According to r2SCAN+rVV10, CuAu-ordered Ga2PAs in P-4m2 has a V/N of 21.3 Å³/atom.